Simulation summary

formula; symmetry; theory; ratio of absorption cross-section to particle volume for a small sphere suspended in water at wavelengths of 400 to 700 nm [μm²/μm³]; ratio of absorption cross-section to particle volume for a small sphere suspended in water at wavelengths of 700 to 1350 nm [μm²/μm³]
Sb; Pmma; r2SCAN+rVV10; 5.3; 1.4
Ba3Pt4In2; C2/m, No. 12; r2SCAN meta-GGA; 18; 7.7